Computed values

| compound | symmetry | system | functional | result | lab value |
|---|---|---|---|---|---|
| CaYAu<sub>2</sub>Ga<sub>4</sub> | #38 | neutral Ga-site vacancy (site 1 of 2), 32-atom host supercell | r2SCAN+SOC | electronic density of states near the Fermi level (within about 0.4 eV) 0.312 states/eV per atom | - |
| β-Si<sub>3</sub>N<sub>4</sub> | - | Ag incorporated on the Si sublattice, 1 of 18 replaced | HSE06+SOC | calculated largest E<sub>g</sub> near the Fermi energy 3.977 eV; calculated HOMO-LUMO energy gap ΔE<sub>HL</sub> 0.941 eV; total spin moment per cell 2.989 μB; maximum local spin moment 0.683 μB; max. abs. orbital moment on a single atom 0.072 μB | undoped Si3N4 (amorphous): band gap 5.0 eV (stoichiometric) |